Calculated properties

Within DFT (r2SCAN), an Os-for-Hf substitution in m-HfO2 (total magnetic moment 0 μB for q = -2 and 1 μB for q = -3) (remark: a lower electronic state was found; one charge is never the lowest (negative U); one vibration describes it poorly; the carrier changes its orbital on the way; the host also self-traps holes; from an extrapolated curve; such barriers missed their lab check, and real ones can be far lower) is found to have a classical barrier for hole capture at charge state -3 (configuration-coordinate diagram) of 1.33 eV and a nonradiative hole capture barrier in the Marcus approximation, charge state -3 before capture of 0.35 eV.